Calculated properties

GGA-PBE run on InGa2AlP4 in Aem2 finished: mass density = 3.804 g/cm^3, average nearest-neighbor distance ⟨dNN⟩ = 2.407 angstrom, lattice parameter a = 7.948 angstrom, lattice parameter b = 7.949 angstrom, unit-cell parameter c = 11.20 angstrom, average distance from Ga to its 4 nearest neighbors = 2.392 angstrom
GGA-PBE run on CSi3 in C2/m finished: mass density = 2.542 g/cm^3, average nearest-neighbor distance ⟨dNN⟩ = 2.007 angstrom, lattice parameter a = 11.76 angstrom, lattice parameter b = 3.635 angstrom, unit-cell parameter c = 5.968 angstrom, lattice parameter β (conventional cell) = 99.61 °
GGA-PBEsol run on Ga2AlInAs2Bi2 in Pm finished: mass density = 6.207 g/cm^3, average nearest-neighbor distance ⟨dNN⟩ = 2.547 angstrom, lattice parameter a = 7.452 angstrom, lattice parameter b = 4.313 angstrom, unit-cell parameter c = 7.489 angstrom, lattice parameter β (conventional cell) = 109.3 °
PBE+D3(BJ) run on AlGa3B4N4As4 in P-6m2 finished: mass density = 4.237 g/cm^3, average nearest-neighbor distance ⟨dNN⟩ = 1.888 angstrom, lattice parameter a = 6.564 angstrom, unit-cell parameter c = 6.670 angstrom, average distance from Al to its 3 nearest neighbors = 1.857 angstrom, average distance from Ga to its 3 nearest neighbors = 1.908 angstrom
GGA-PBE run on Li4Mg3Hg in Im-3m finished: mass density = 3.244 g/cm^3, average nearest-neighbor distance ⟨dNN⟩ = 2.926 angstrom, lattice parameter a = 6.756 angstrom, average distance from Hg to its 8 nearest neighbors = 2.926 angstrom, average distance from Mg to its 8 nearest neighbors = 2.926 angstrom
r²SCAN run on MgCdZn6O8 in Pm finished: mass density = 5.505 g/cm^3, average nearest-neighbor distance ⟨dNN⟩ = 1.983 angstrom, lattice parameter a = 5.702 angstrom, lattice parameter b = 3.277 angstrom, unit-cell parameter c = 10.61 angstrom, lattice parameter β (conventional cell) = 90.07 °
GGA-PBE run on PbCaTiRuO6 in I-4 finished: mass density = 6.757 g/cm^3, average nearest-neighbor distance ⟨dNN⟩ = 2.091 angstrom, lattice parameter a = 5.519 angstrom, unit-cell parameter c = 7.943 angstrom, average distance from Ru to its 6 nearest neighbors = 1.996 angstrom, average distance from Ti to its 6 nearest neighbors = 1.977 angstrom
GGA-PBEsol run on cubic K2SnCl6 in Fm-3m finished: mass density = 2.766 g/cm^3, average nearest-neighbor distance ⟨dNN⟩ = 2.679 angstrom, lattice parameter a = 9.945 angstrom, average distance from K to its 12 nearest neighbors = 3.516 angstrom [lab value: density = 2.71 g/cm³ (cubic), a = 9.98 Å (K2PtCl6 type)]
GGA-PBEsol run on Sn4P4I3Br in Cm finished: mass density = 5.021 g/cm^3, average nearest-neighbor distance ⟨dNN⟩ = 2.678 angstrom, lattice parameter a = 12.95 angstrom, lattice parameter b = 7.738 angstrom, unit-cell parameter c = 8.923 angstrom, lattice parameter β (conventional cell) = 128.4 °
r²SCAN run on Ti8C5 in R-3m finished: mass density = 4.566 g/cm^3, average nearest-neighbor distance ⟨dNN⟩ = 2.114 angstrom, lattice parameter a = 6.128 angstrom, unit-cell parameter c = 14.86 angstrom, average distance from Ti to its 3 nearest neighbors = 2.120 angstrom [lab value: a = 6.115, c = 14.9 Å (trigonal ordered)]
GGA-PBE run on Nb2O5 in Pbam finished: mass density = 3.563 g/cm^3, average nearest-neighbor distance ⟨dNN⟩ = 1.856 angstrom, lattice parameter a = 5.704 angstrom, lattice parameter b = 12.14 angstrom, unit-cell parameter c = 3.579 angstrom, average distance from Nb to its 5 nearest neighbors = 1.940 angstrom [lab value: Nb2O5 (phase not stated): density = 4.47 g/cm³ (theoretical (fully dense))]
r²SCAN run on SnPbS2 in P4/mmm finished: mass density = 6.310 g/cm^3, average nearest-neighbor distance ⟨dNN⟩ = 2.948 angstrom, average distance from Pb to its 6 nearest neighbors = 2.949 angstrom, average distance from Sn to its 6 nearest neighbors = 2.949 angstrom [lab value: SnPbS2 (teallite, Pnma): density = 6.36 g/cm³]